SiMe2Cl2 adsorbed on bare α-Al2O3(0001) (intact molecule, surface coverage 0.73 nm^-2) was studied in RPBE-D3//r²SCAN+rVV10 (remark: not checked against measurements; at best metastable, as a reacted form is lower in r2SCAN+rVV10), where its ΔE_ads (negative means binding) equals -1.04 eV. Within rev-vdW-DF2, CH3Cl adsorbed on Mo(111) (remark: this method missed its lab check) is found to have a binding energy to the surface (negative if bound) of -0.60 eV and a ΔEf (vs. CH4(g), HCl(g), H2(g)) of 0.25 eV. Within HSE06-D3//r²SCAN+rVV10, SiI4 on Si(100)-(2×1) bearing an OH–H pair on every dimer in the same-side (non-alternating) arrangement along the row (intact molecule, surface coverage 0.85 nm^-2) (remark: not checked against measurements) is found to have a ΔE_ads (negative means binding) of -0.89 eV. Within r²SCAN+rVV10, EtSH adsorbed on fluorinated wurtzite ZnO(10-10), with 11.9 F per nm² (coverage 0.75 per nm², intact) (remark: not checked against measurements; the surface is metastable, as it has a lower form; a bond of the surface opens) is found to have a ΔE_ads (negative means binding) of -1.16 eV. Within rev-vdW-DF2, atomic Cl adsorbed on TiN(111), with a full layer of O in the places of the next N, and H on one O in three (surface coverage 1.08 /nm²) (remark: not checked against measurements; an idealized termination; a bond of the surface opens) is found to have a ΔE_ads (negative means binding) of -2.69 eV and an adsorption energy with respect to 1/2 Cl2(g) of -1.27 eV. acetylacetone (enol) adsorbed on bare Si0.5Ge0.5(100), with buckled dimers (p(2×2)) (intact molecule, surface coverage 0.82 nm^-2) was studied in HSE06-D3//r²SCAN+rVV10 (remark: the same calculation in r2SCAN+rVV10 missed its lab check; one random arrangement of the alloy), where its ΔE_ads (negative means binding) equals -2.08 eV. CH3CCH* on Al/Co-terminated CoAl(110) was studied in rev-vdW-DF2 (remark: this method missed its lab check), where its binding energy to the surface (negative if bound) equals -2.92 eV and its E_form using CH4 gas and H2 gas as references equals 1.91 eV. Within optB88-vdW//rev-vdW-DF2, MoF6 on Mo/N-terminated β-Mo2N(001) (remark: the same calculation in rev-vdW-DF2 missed its lab check) is found to have a binding energy to the surface (negative if bound) of -4.06 eV and a ΔEf (vs. Mo(s), HF(g), H2(g)) of -5.93 eV.